Q: What does B2GP-PLYP-D3(BJ)//ωB97X-D3(BJ) give for the gas-phase dissociative ionization e⁻ + GeH2F2 → GeH2F + F⁺ + 2 e⁻ (remark: not checked against measurements)?
A: The thermodynamic threshold energy at 0 K is 22.90 eV.